We ran rev-vdW-DF2 on the band of the Si-Cl stretch of Cl bonded to Si (mixed with the Si-Si stretch of Si bonded to three Cl and Si; one mode per cell) at the reacting site after the step Si-H* + SiCl4 → Si-SiCl3* + HCl on Si(100)-(2×1), with one H on each dimer atom (1.2 nm² cell) (remark: the product may have lower forms) and found that its harmonic wavenumber is 532 cm-1. When the reaction H* + H* → H2(g) (recombinative desorption) at two bonded surface atoms (Ga-H and N-H) on In0.25Ga0.75N (10-10) surface, otherwise clean (1.39 nm² supercell) is calculated with r²SCAN+rVV10 (remark: not checked against measurements; one random arrangement of the alloy), the reaction energy (to the separated products) is 1.87 eV, the reaction energy (to the adsorbed products, before desorption) is 1.73 eV and the desorption energy of the gaseous product is 0.14 eV. We ran a mean-field microkinetic model on rev-vdW-DF2 (worse than guessing on published processes) on a three-step thermal ALD process for NiAl on the Al/Ni-terminated (110) surface of NiAl with Ni(Me-amd)2, AlI3 and H2 dosed in that order (doses: 10 Pa for 2 s then 100 Pa for 10 s then 100 Pa for 10 s, with 5 s purges, Me-amd: N,N'-dimethylacetamidinate) (remark: this model missed its lab check; growth from the precursor alone may be false; the precursor already loosens a ligand as it lands; the model has no sink for the precursor's carbon, so any that stays limits growth; by-products leave only because the model's crowding weakens their binding; unlimited, CVD-like growth from an endless supply of gas, off the film's composition, with solid C favoured; not yet steady) and found that its net Al growth per cycle (100 °C) is 0.00 atoms/nm² and its net Ni growth per cycle (100 °C) is 0.58 atoms/nm². When the reaction Cl* + H* → HCl(g) (recombinative desorption) at the two atoms of one dimer (Ge-Cl and Sn-H) on H/Ge(001)-(2×1), H-covered everywhere but the reaction site (2.56 nm² supercell) is calculated with HSE06-D3(BJ)//r²SCAN+rVV10 (remark: not checked against measurements), the reaction energy (to the separated products) is 1.71 eV, the reaction energy (to the adsorbed products, before desorption) is 1.39 eV and the desorption energy of the gaseous product is 0.32 eV. When a freestanding 1.11 nm (111) film of iridium (Ir) in Fm-3m (5-atomic-layer slab, ordered F adsorption on the top side at a coverage of 7.8 × 10¹⁴ atoms/cm², conduction along [10-1] at 300 K) is calculated with DFT-r2SCAN (remark: not checked against measurements), the ballistic conductance per width (Fermi level shifted by -0.2 eV) is 21.2 G₀/nm, the ballistic conductance per width (Fermi level shifted by -0.1 eV) is 21.6 G₀/nm, the ballistic conductance per width (Fermi level shifted by +0.1 eV) is 19.9 G₀/nm and the ballistic conductance per width (Fermi level shifted by +0.2 eV) is 20.0 G₀/nm. When an ordered monolayer of the carboxylic acid C9H18O2 (R-COOH → RCOO* + ½ H2, R = octyl) on (100) face of bare copper (molecular coverage 5.26 nm⁻², 2 per periodic cell) is calculated with rev-vdW-DF2 (remark: not checked against measurements), the reaction energy per molecule (from the uncoated surface and the gas, negative if favourable) is -1.52 eV, the reaction energy per area (from the uncoated surface and the gas, negative if favourable) is -8.0 eV/nm² and the work function of the uncoated surface is 4.82 eV. When oxygen vacancy near the interface of germanium (001) with GeO2 (3.5 Å deep in the a-GeO2 layer measured from interface 2, bonded to 2 Ge) is calculated with HISS (remark: one site in one model; the same calculation in HSE06 missed its lab check), the effective correlation energy U (charge +1) is -0.37 eV, the effective correlation energy U (charge 0) is 2.00 eV and the effective correlation energy U (charge -1) is 0.36 eV. We ran LAK on r²SCAN geometries on an O atom (bonded to 2 Ga and 1 Zn; 2.63 Å from the defect) at interstitial H (charge -1; as H on metal; nearest metals Zn at 1.6 Å, Zn at 1.7 Å, Zn at 3.0 Å, Ga at 3.1 Å and Zn at 3.2 Å) in amorphous-phase InGaZnO4 (remark: such values missed their lab check; a learned potential made the glass; usually not the lowest form at this charge) and found that its quadrupole coupling C_Q of ¹⁷O is 5.45 MHz. When the loss of one H atom from adsorbed C2H4 to the Co/Si-terminated CoSi(100) surface, leaving CH2CH* and H* is calculated with optB88-vdW//rev-vdW-DF2 (remark: not checked against measurements), the reaction energy (each species adsorbed separately) is 0.16 eV. We ran a collision-limit estimate on ωB97M(2)//PBE0-D3(BJ) on the gas-phase reaction VO(NH2)3 → VO(NH2)2 + NH2 (remark: not checked against measurements) and found that its log10 of an upper bound on the high-pressure rate constant in s⁻¹ (200 °C) is -17.2, its log10 of an upper bound on the high-pressure rate constant in s⁻¹ (300 °C) is -11.1 and its log10 of an upper bound on the high-pressure rate constant in s⁻¹ (400 °C) is -6.8. When a chlorine interstitial in titanium disilicide (TiSi2) in Fddd (lowest-energy site, Cl kicks out Si and occupies its site, Cl coordinated by 5 Ti and 10 Si, host Si displaced off-lattice, Cl referenced to gas-phase Cl2) is calculated with RPBE on rescaled r²SCAN geometries (remark: not checked against measurements), the solution energy (without zero-point energy) is 3.84 eV and the solution energy (with zero-point energy from r2SCAN) is 3.87 eV. When gaseous SeMe(SiH3)⁻ (doublet, in loosely held pieces, anion of: methyl(silyl)selenium) is calculated with ωB97X-D3(BJ), the Hirshfeld charge on the Se atom is -0.62 e and the Hirshfeld spin population on the Se atom is 0.07. When La2CCl in R-3m (geometry optimized at the r²SCAN level) is calculated with DFT-HSE06, the product ρλ of resistivity and mean free path (constant mean free path, along a) is 15.7 ×10⁻¹⁶ Ω m², the product ρλ of resistivity and mean free path (constant mean free path, along c) is 93.1 ×10⁻¹⁶ Ω m² and the product ρλ of resistivity and mean free path (constant mean free path, from the conductivity's mean over directions) is 21.8 ×10⁻¹⁶ Ω m². When a free-standing (001) film of 6 cation layers cut from monoclinic (P21/c) HfO2 (with 1 × (O replaced by NH) on each face per 26 Å² cell) is calculated with r²SCAN on r²SCAN+rVV10 geometries (remark: not checked against measurements; sensitive to the arrangement of H), the magnitude of the difference between its faces' vacuum levels is 0.00 eV. We ran r²SCAN+rVV10 on the removal of one surface atom as GeO(g) on O-covered Ge(100) at 0.8 O atoms/nm², starting from the clean p(2×2) buckled-dimer surface (1.28 nm² supercell) (remark: not checked against measurements; a rebuilt layer, which a real surface needn't reach; an upper bound) and found that its removal energy (at the easiest site found, with any ligands taken from the surface) is 3.58 eV. We ran r²SCAN+rVV10 on a slab model of the tetragonal Hf0.5Zr0.5O2 (101) surface (P42/nmc, free-standing, 6 cation layers) (Miller indices referred to a 3.6 × 3.6 × 5.2 Å cell, alternating Hf and Zr planes, clean surface) (remark: not checked against measurements) and found that its mean cation Bader charge in cation layer 1 (counted from the surface, mean of both faces) is 2.67 e, its mean cation Bader charge in cation layer 2 (counted from the surface, mean of both faces) is 2.69 e and its mean cation Bader charge in cation layer 3 (counted from the surface, mean of both faces) is 2.69 e. When the elementary step CH3NHCH2* + * → CH3NHCH* + H* on Mo(110) is calculated with harmonic transition-state theory on r²SCAN+rVV10//rev-vdW-DF2 (remark: the same calculation in rev-vdW-DF2 missed its lab check on barriers), the log10 of the forward rate constant in s⁻¹ (200 °C) is 8.5, the log10 of the forward rate constant in s⁻¹ (300 °C) is 9.3, the log10 of the forward rate constant in s⁻¹ (400 °C) is 9.8 and the log10 of the backward rate constant in s⁻¹ (300 °C, per site at unit coverages) is 4.6. When Cu on the Si site at the Σ11 (113)[1-10] symmetric tilt grain boundary in fluorite CoSi2 (most energetically favourable site, 1 impurity atom per 0.94 nm²) is calculated with DFT-r2SCAN, the shortest Cu-Si distance from the solute is 2.25 Å, the shortest Cu-Co distance from the solute is 2.34 Å, the Bader charge of the Cu solute is -0.19 e and the Voronoi volume of the Cu solute is 12.2 Å³. We ran optB88-vdW//rev-vdW-DF2 on Ta(NH2)Br2* → Ta(HBr)(NH)Br* on the N-terminated ε-TaN(10-11) surface (remark: this method puts whole depositions too far uphill) and found that its reaction energy (each species adsorbed separately) is 1.57 eV. We ran DFT-HSE06 on interstitial nitrogen in β-silicon nitride in P63/m (charge 0, spin 1/2, about Cs symmetry, nucleus: N with 3 Si at 1.71 to 1.74 Å, 3.7 Å from the atom with the most spin, mean of 2 alike) and found that its isotropic ¹⁴N hyperfine coupling a is 5.21 MHz, its axial ¹⁴N hyperfine coupling b (A∥ = a + 2b) is 1.25 MHz, its quadrupole coupling eQVzz/h of ¹⁴N is -2.32 MHz, its field-gradient asymmetry η is 0.25, its net spin on the atom (in its Voronoi cell) is 0.021 electrons and its net s spin on the atom (in its PAW sphere) is 0.002 electrons. We ran LC-ωPBE-D3(BJ)/SMD//B3LYP-D4 on the transformation of Ta(O)(OH)2(NHTa(O)(OH)2) into Ta(O)(OH)2(NH2) and Ta(O)F(OH)2 by reaction with HF under aqueous conditions (undissociated species, c = 1 mol/L, pure H2O as implicit solvent only) (remark: checked against only a few measurements; the continuum hydrates HF too weakly) and found that its Gibbs energy of reaction at 25 °C is -80.4 kJ/mol. We ran rev-vdW-DF2 on free-standing 1T-ZrS2 monolayer with C at the S site (remark: the same atoms are lower as another defect; such values missed their lab check) and found that its transition level above valence band (+2/0) is 0.33 eV, its transition level below conduction band (+2/0) is 0.80 eV, its transition level relative to the vacuum level (+2/0) is -6.26 eV, its transition level above valence band (0/-2) is 0.74 eV, its transition level below conduction band (0/-2) is 0.40 eV and its transition level relative to the vacuum level (0/-2) is -5.86 eV. When a peroxo species hosting self-trapped holes (charge state +2) in amorphous In-Ga-Zn-O (cation composition 3:2:1) (no more than a few Å from an O site at the VB top that originally had one Zn–O bond of 1.90 Å and In–O bonds of 2.08 and 2.10 Å, Fermi level at E_c, defect-free film taken as zero) is calculated with DD-PBE0 (remark: a learned potential made the glass; not checked against measurements, and a related check on crystals missed; one site in one model), the formation energy (charge +2) is 3.54 eV. When a cobalt interstitial in sphalerite zinc selenide is calculated with DFT-r2SCAN (remark: a lower state may be missing), the unpaired electrons (charge +2) is 3, the unpaired electrons (charge +1) is 2, the local moment on the Co atom (charge +2, in its PAW sphere) is 2.34 μB and the local moment on the Co atom (charge +1, in its PAW sphere) is 1.88 μB. We ran LAK on r²SCAN geometries on an In atom (bonded to 4 O and 1 H; to 5 O without the defect; 1.94 Å from the defect) at an O vacancy holding two H (charge 0; as two H on metals; the missing O was bonded to 1 In and 3 Zn; nearest metals Zn at 2.0 Å, Zn at 2.1 Å, In at 2.4 Å, Zn at 2.6 Å and Zn at 2.6 Å) in amorphous oxide of In and Zn in the atomic ratio 1:5 (remark: such values missed their lab check, which had only other elements; a learned potential made the glass) and found that its quadrupole coupling C_Q of ¹¹⁵In is 173 MHz. We ran a collision-limit estimate on r²SCAN-D4//PBE0-D3(BJ) with Lindemann falloff on the gas-phase reaction CH3CH2C(O)CHCHCCH → CHCCHCHCO + C2H5 (remark: not checked against measurements) and found that its log10 of an upper bound on the rate constant in s⁻¹ (300 °C, in 100 Pa of N2) is -4.4. We ran optB88-vdW//rev-vdW-DF2 on CH3NHCHCH2 adsorbed on Co(0001) (remark: the same calculation in rev-vdW-DF2 missed its lab check) and found that its adsorption energy (negative if bound) is -1.41 eV and its formation energy (against CH4(g), NH3(g) and H2(g)) is 2.16 eV. When Sb_Si in CsCl-type RuSi(110) (Ru/Si termination, site depth 4.2 Å) is calculated with rev-vdW-DF2 (remark: this method missed its lab check on pure metals), the substitution energy (Sb taken from gaseous SbH3 minus 3/2 H2, Si returned to solid Si) is 1.02 eV. When a Ga atom (neighbours O at 1.89, 1.91, 1.93, 1.98 and 2.08 Å; nearest metal Zn at 2.85 Å; 3.33 Å from the defect) at interstitial H (charge +1; as a hydroxyl; nearest metals Ga at 2.4 Å, Zn at 2.5 Å, In at 2.5 Å, Zn at 2.7 Å and In at 2.7 Å) in a-InGaZnO (In:Ga:Zn = 4:2:3) is calculated with LAK on r²SCAN geometries (remark: such values missed their lab check; a learned potential made the glass), the quadrupole coupling C_Q of ⁷¹Ga is -15.2 MHz and the field-gradient asymmetry η is 0.61. We ran r²SCAN ΔSCF on a vacancy of S in 2H-MoS2 in P63/mmc (2H polytype, at the measured lattice, charge 0, atom: S with 3 Mo at 2.36 Å, 3.2 Å from the defect) (remark: such values missed their lab check, which had only other elements) and found that its core-level S 2p binding-energy shift (relative to the perfect crystal) is -0.05 eV, its initial-state part of the S 2p shift (relative to the perfect crystal) is -0.10 eV and its final-state (screening) part of the S 2p shift (relative to the perfect crystal) is 0.05 eV. We ran DFT-PBEsol on a (111) superlattice of perovskite SrTiO3 and CaZrO3 (2 and 2 cation planes in turn, stress-free, space group R3, pseudocubic axes a ≤ b ≤ c) (remark: not checked against measurements; the cell is polar, so this may be a frozen ferroelectric's response; omits the quantum motion that keeps real SrTiO3 non-polar) and found that its ionic polarization from formal charges is 32.7 μC/cm². We ran PBEsol on r²SCAN+rVV10 geometries on perovskite-phase CaTiO3 ((001)-oriented Pm film, misfit strain u_m = -2%, pseudocubic lattice vectors ordered a ≤ b) (remark: not checked against measurements) and found that its mean Born effective charge of Ca along a is 2.43 e, its mean Born effective charge of Ca along b is 2.40 e, its mean Born effective charge of Ca along c is 2.50 e, its mean Born effective charge of Ti along a is 6.93 e, its mean Born effective charge of Ti along b is 6.96 e and its mean Born effective charge of Ti along c is 6.18 e.